{"compound": "reaction Ru(cymene)(chd)(g) + 7 HCOOH(g) → Ru(s) + 14 CO(g) + 9 CH4(g)", "system": "chd: 1,3-cyclohexadiene, cymene: p-cymene", "method": "ωB97M(2) with measured sublimation enthalpies", "remark": "the same calculation in ωB97M-V missed its lab check", "reaction enthalpy at 298 K [eV]": 3.45}
{"compound": "TiSi2(s) formation via TiI4(g) + 4 SiH2Cl2(g) → TiSi2(s) + 2 SiCl2(g) + 4 HCl(g) + 4 HI(g)", "method": "CCSD(T) with measured sublimation enthalpies and rev-vdW-DF2's formation energy of the solid", "reaction enthalpy at 298 K [eV]": 8.00}
{"compound": "the reaction Mo(C6H6)2(g) + 3 NH3(g) → Mo(s) + 9/2 C2H4(g) + 3 HCN(g)", "method": "CCSD(T) with measured sublimation enthalpies", "reaction enthalpy at 298 K [eV]": 4.47}
{"compound": "reaction 3 Ni(CH2CHCH2)2(g) + H2(g) + SiH4(g) → Ni3Si(s) + 6 CH3CHCH2(g)", "method": "ωB97M-V with measured sublimation enthalpies and rev-vdW-DF2's formation energy of the solid", "remark": "this method missed its lab check", "reaction enthalpy at 298 K [eV]": -8.88}